DFT results

## UB2O6, Si at the B position in a sheet, substituted fraction x = 1/6
HISS results
calculated widest band gap in the vicinity of the Fermi level: 2.314 eV
calculated occupied-unoccupied gap: 0.774 eV
net spin magnetic moment per cell: 1 Bohr magnetons
largest on-site spin moment: 0.693 Bohr magnetons

## MgIn2Se4 (space group No. 121)
DFT (PBEsol) results
calculated widest band gap in the vicinity of the Fermi level: 0.972 eV
calculated occupied-unoccupied gap: 0.972 eV

## SnGeSi2O8 (space group No. 3), vanadium at the Sn position, substituted fraction x = 1/4
hybrid DFT (HSE06) results
calculated widest band gap in the vicinity of the Fermi level: 3.103 eV
calculated occupied-unoccupied gap: 3.103 eV
net spin magnetic moment per cell: 1 Bohr magnetons
largest on-site spin moment: 0.861 Bohr magnetons

## Ba2PbB6O12 (space group No. 148)
hybrid DFT (HSE06) results
calculated widest band gap in the vicinity of the Fermi level: 5.373 eV
calculated occupied-unoccupied gap: 5.373 eV